First-principles data

Within r2SCAN meta-GGA, the lanthanum lutetium scandium telluride LaLu₂ScTe₆ in Cmc2₁ is found to have a volume of 34.0 Å³/atom.
the tantalum ruthenium carbide TaRu₃C in Pm-3m was studied in r²SCAN+rVV10, where its volume equals 13.0 Å³/atom.
Within Boltzmann equation in the hybrid HSE06, zincblende SnSi (temperature: 300) is found to have a mean lattice thermal conductivity in HSE06 at 300 K of 88.1 W/(m K), a lattice thermal conductivity in its worst direction at 300 K by the Boltzmann equation in HSE06 of 88.12 W/(m K), a ratio of the best direction's lattice thermal conductivity to the worst's at 300 K by the Boltzmann equation in HSE06 of 1.00, a mean width of the phonons, as a share of their frequency, at 300 K by the Boltzmann equation in HSE06 of 0.12 % and a share of the lattice thermal conductivity that is tunnelling between modes at 300 K by the Boltzmann equation in HSE06 of 0.32 %.
Within r2SCAN meta-GGA, Hf₃GeO₈ in P-43m is found to have a static permittivity of 19.7.
Within HSE06 hybrid DFT, MgBe₄Se₄S in R3m is found to have a computed band gap of 3.53 eV.
the Sc-Ti-Al compound ScTiAl₆ in Fm-3m (spin-orbit: if heavy) was studied in isotropic Eliashberg theory in r²SCAN, where its superconducting temperature by isotropic Eliashberg theory in r2SCAN, with any correction for spin-orbit coupling equals 0.0 K.
Within r²SCAN+rVV10, the cadmium manganese telluride Cd₄Mn₅Te₉ in I-4m2 is found to have a volume of 32.5 Å³/atom.
Within r2SCAN meta-GGA, the (021) face of Ca-Mg-Zn compound Ca₃Mg₅Zn₁₀ in Cc is found to have a surface energy of 0.90 J/m2.
the sodium nickel aluminum oxide NaNi₂AlO₆ in C2/m was studied in r2SCAN meta-GGA, where its density equals 3.88 g/cm³ and its cohesive energy equals 4.83 eV/atom.
PtBe4Al in R-3m was studied in r2SCAN meta-GGA, where its net moment equals 0.00 μB/atom.
Within r2SCAN meta-GGA, the copper magnesium titanium oxide Cu₂MgTiO₄ in P2/m is found to have an energy of formation of -2.19 eV/atom.
Within DFT (PBEsol), TiGeAs in P4/nmm is found to have a volume of 16.2 Å³/atom.